First-principles data

[r2SCAN] Ga3O6Sc in Cm, monoclinic, +3% biaxial strain in (001), no Poisson relaxation (remark: doubtful): orientationally averaged effective hole mass (harmonic average) = 1.299 mₑ
[r2SCAN+D3(BJ)] S4Se2Zr3 in P-1, triclinic: orientationally averaged effective hole mass (harmonic average) = 0.727 mₑ
[PBE] BaO6PbSn2 in Pmm2, orthorhombic, +2% biaxial strain in (100), no Poisson relaxation (remark: doubtful: the gap is so narrow that the bands may be inverted): orientationally averaged effective hole mass (harmonic average) = 1.335 mₑ
[WC] cadmium iodide, freestanding sheet, both in-plane lattice constants changed by +1%: orientationally averaged effective hole mass (harmonic average) = 0.671 mₑ